Calculated properties

| Crystal | Space group | Functional | Mean imaginary dielectric constant ε₂ due to interband transitions at wavelengths of 800 to 2500 nm |
|---|---|---|---|
| RuTiAs | Pnma | r²SCAN | 29 |